r2SCAN+rVV10//rev-vdW-DF2 predicts that the elementary step SiCl3CH3* + * → SiCl2CH3* + Cl* on C54-TiSi2(111) with Si termination (remark: not checked against measurements) has a reaction energy with each species adsorbed separately of -0.33 eV. unimolecular rate theory on CCSD(T)//PBE0-D3(BJ) gives gaseous SiCl3N(C(CH3)(NCH3))(CH3) (10 Pa mixed with 100 Pa of N2) (remark: the same calculation in ωB97M-V missed its lab check on main-group rates; faster routes may be missing) a base-10 logarithm of the total one-step unimolecular dissociation rate in s⁻¹ at 100 °C of -23.6, a base-10 logarithm of the total one-step unimolecular dissociation rate in s⁻¹ at 200 °C of -16.0, a base-10 logarithm of the total one-step unimolecular dissociation rate in s⁻¹ at 300 °C of -10.9, a base-10 logarithm of the total one-step unimolecular dissociation rate in s⁻¹ at 400 °C of -7.2 and a temperature needed for one-step unimolecular decomposition at a total rate of 0.01 s⁻¹ of 575 °C. HSE06 on r2SCAN geometries predicts that an O atom (bonded to 2 In and 1 Ga; to 2 In, 1 Ga and 1 Zn without the defect; 1.95 Å from the defect) at an O vacancy (charge +2; the missing O was bonded to 1 In, 1 Ga and 1 Zn; nearest metals In at 2.1 Å, Zn at 2.2 Å, Ga at 2.4 Å, Zn at 2.9 Å and Zn at 3.0 Å) in InGaZnO4 with an amorphous structure (remark: such values missed their lab check; a learned potential made the glass) has a ¹⁷O quadrupolar coupling constant C_Q of 6.38 MHz. hybrid DFT (HSE06) predicts that a complex of an oxygen-site vacancy and an oxygen-site vacancy in bromellite (BeO) (ground-state structure at each charge state q) (remark: not checked against measurements) has a V_rel (q = +2, EF = VBM) of 3.3 Å3, a relaxation volume (charge state +2, electron reservoir at the CBM) of 19.3 Å3, a dE_f/dε_∥ ((001) biaxial strain, tension positive, charge state +2, EF = E_VBM) of 13 meV/%, a rate of change of the formation energy with uniaxial-stress tensile strain along [100], q = +2, Fermi energy at the valence band edge, lowest value over orientations of -2 meV/% and a strain coefficient of the formation energy (tension positive) for uniaxial loading along [100] with free lateral relaxation, most positive over orientations, charge +2, Fermi level at EV of 8 meV/%.